With r2SCAN meta-GGA, we obtain for Heusler Ir2MnAl (Fm-3m) a volume per atom of 13.7 Å^3/atom.